Calculated properties

| Compound | System | Functional | Remark | Equilibrium charge state for EF = E_VBM of 4H-SiC [e] | Most stable charge state when EF lies at the CBM of 4H-SiC [e] |
|---|---|---|---|---|---|
| interstitial H near the interface of SiO2 on the polar faces of 4H-SiC | 0.6 Å into the amorphous SiO2 from interface 1, the Si face, (0001), of 4H-SiC against SiO2, bonded to 1 Si at charge +1, bonded to 1 Si at charge -1 | DFT-HSE06 | one site in one model; shallow levels aren't counted | 1 | -1 |